Calculated properties

compound, space group, method, result
CrB6H16, P-1, r²SCAN+rVV10, elastic constant C11 24.9 GPa; elastic constant C12 5.9 GPa; elastic constant C13 4.8 GPa; elastic constant C22 18.8 GPa; elastic constant C23 6.5 GPa; elastic constant C33 26.8 GPa
Mg2Pt9W, P4/mmm, DFT (r2SCAN), elastic constant C11 337 GPa; elastic constant C12 174 GPa; elastic constant C13 180 GPa; elastic constant C33 324 GPa; elastic constant C44 120 GPa; elastic constant C66 120 GPa
CuDy3Se7Sn, P6_3, DFT (r2SCAN), elastic constant C11 98.9 GPa; elastic constant C12 40.3 GPa; elastic constant C13 40.7 GPa; elastic constant C33 67.2 GPa; elastic constant C44 25.6 GPa
O9Se3Te, Cc, DFT (r2SCAN), elastic constant C46 8.3 GPa
C3Nb2Ta2, C2/m, DFT (r2SCAN), elastic constant C46 -18.6 GPa
Y8PtGa2, C2/m, DFT (r2SCAN), elastic constant C44 43.0 GPa; elastic constant C55 17.9 GPa; elastic constant C66 40.0 GPa; elastic constant C15 4.1 GPa; elastic constant C25 -2.8 GPa; elastic constant C35 -7.0 GPa
MnO6SbSr2, I4/m, r²SCAN+U, elastic constant C11 285 GPa; elastic constant C12 89.5 GPa; elastic constant C13 103 GPa; elastic constant C33 200 GPa; elastic constant C44 69.6 GPa; elastic constant C66 104 GPa
ZrTiSi2, Pmn21, DFT (r2SCAN), elastic constant C11 271 GPa; elastic constant C12 113 GPa; elastic constant C13 78.3 GPa; elastic constant C22 237 GPa; elastic constant C23 80.4 GPa; elastic constant C33 311 GPa
B4CrNb, P6/mmm, DFT (r2SCAN), elastic constant C11 629 GPa; elastic constant C12 97.4 GPa; elastic constant C13 130 GPa; elastic constant C33 349 GPa; elastic constant C44 196 GPa
FeRh6Al5, Cmmm, DFT (r2SCAN), elastic constant C11 371 GPa; elastic constant C12 124 GPa; elastic constant C13 150 GPa; elastic constant C22 365 GPa; elastic constant C23 153 GPa; elastic constant C33 345 GPa
BaGa2, Imma, DFT (r2SCAN), elastic constant C11 67.7 GPa; elastic constant C12 20.6 GPa; elastic constant C13 23.4 GPa; elastic constant C22 89.3 GPa; elastic constant C23 29.1 GPa; elastic constant C33 48.7 GPa
Ga2La2Te, R-3m, r²SCAN+rVV10, elastic constant C11 130 GPa; elastic constant C12 25.4 GPa; elastic constant C13 42.2 GPa; elastic constant C33 101 GPa; elastic constant C44 55.0 GPa; elastic constant C14 -22.4 GPa
ZrGaSi, Cmcm, DFT (r2SCAN), elastic constant C11 214 GPa; elastic constant C12 67.4 GPa; elastic constant C13 113 GPa; elastic constant C22 165 GPa; elastic constant C23 62.8 GPa; elastic constant C33 230 GPa
Ni8RuS8, Fm-3m, DFT (r2SCAN), elastic constant C11 240 GPa; elastic constant C12 86.7 GPa; elastic constant C44 56.9 GPa
Sc7GaS5, Cmcm, DFT (r2SCAN), elastic constant C11 159 GPa; elastic constant C12 78.0 GPa; elastic constant C13 54.0 GPa; elastic constant C22 147 GPa; elastic constant C23 67.5 GPa; elastic constant C33 173 GPa
Al2MgZn4, I4/mmm, DFT (r2SCAN), elastic constant C11 131 GPa; elastic constant C12 42.6 GPa; elastic constant C13 56.0 GPa; elastic constant C33 130 GPa; elastic constant C44 24.7 GPa; elastic constant C66 16.8 GPa